DFT results

1. tetragonal ZrTi2Ru3 (space group P4/mmm, No. 123): PET-MAD-S 1.6 (machine-learned potential) (remark: without LO-TO splitting) top optical phonon 316 cm⁻¹
2. rhombohedral ordered Ge3.5Si2.5C (space group R3m, No. 160), P dopant on a Ge site (P_Ge) (site 7 of 7), 4.76% P: r²SCAN density of states within about 0.4 eV of the Fermi level 0.107 states/eV per atom
3. cubic ScIrNiIn (space group F-43m, No. 216), neutral Ni vacancy defect (Vac_Ni), 32-atom cell, from the pure elements: PBEsol defect formation energy 0.34 eV
4. Fe2Pt, (001)-oriented slab, about 11 Å thick, with Cu for the outermost Fe: HSE06 theoretical band gap 0.00 eV
5. orthorhombic MgNi6As2P2 (space group Amm2, No. 38): MACE-MPA-0 (machine-learned potential) volume 12.7 Å³ per atom
6. orthorhombic NaCuF3 (space group Pnma, No. 62): r2SCAN+D4 mean electron mass 2.90 electron masses
7. tetragonal La2HfRh4Ge3 (space group P-4m2, No. 115), neutral Ge vacancy defect (Vac_Ge) (4-fold site), 30-atom cell: PBEsol density of states within about 0.4 eV of the Fermi level 0.558 states/eV per atom
8. MnFe2ZnN (space group P4/mmm), neutral N vacancy, 30-atom cell, from the pure elements: HSE06 (remark: doubtful: it includes the strain energy of another functional's geometry) defect formation energy 0.65 eV